Calculated properties

trigonal CaCd2P2(0001)/monoclinic TaON(100) interface by r²SCAN+rVV10 → W_sep 0.601 J/m2, d_min (film–substrate) 2.27 Å, dipole potential step across the interface -0.884 eV
monoclinic Ni5Ge3(100)/trigonal BaMg2Sb2(10-11) interface by r²SCAN+rVV10 (remark: this method failed a lab check: work of separation) → W_sep 1.63 J/m2
cubic LuPd(100)/CsCl-type HoMg(100) interface by r²SCAN+rVV10 → W_sep 3.08 J/m2, d_min (film–substrate) 2.67 Å, work function difference (LuPd minus HoMg) 1.54 eV
Fm-3m Al(111) on P63/mmc Er(0001) by r²SCAN+rVV10 → W_sep 2.68 J/m2, d_min (film–substrate) 2.87 Å, work function difference (Al minus Er) 0.728 eV
cubic Rb2Se(110)/tetragonal CuInSe2(110) interface by r²SCAN+rVV10 → W_sep 0.692 J/m2, d_min (film–substrate) 2.60 Å, dipole potential step across the interface -2.25 eV
rhombohedral Sb2Te2Se(0001)/cubic CdS(111)A interface by r²SCAN+rVV10 → W_sep 0.373 J/m2, d_min (film–substrate) 3.19 Å, dipole potential step across the interface -0.436 eV
hexagonal MoS2(0001)/2H delafossite AgAlO2(10-10) interface by r²SCAN+rVV10 → W_sep 0.422 J/m2, d_min (film–substrate) 2.99 Å, dipole potential step across the interface 0.0501 eV
tetragonal Sn(100)/tetragonal FePt(001) interface by r²SCAN+rVV10 → W_sep 2.83 J/m2, d_min (film–substrate) 2.64 Å, work function difference (Sn minus FePt) -0.503 eV